Task: estimate the DFT (LDA) result for CdCu$_{2}$I$_{4}$ [I$\bar{4}$2m].
Answer: enthalpy of formation -0.60 eV atom⁻¹

Task: estimate the DFT-HSE06 result for PtAgSn6 [R-3].
Answer: enthalpy of formation -0.05 eV atom⁻¹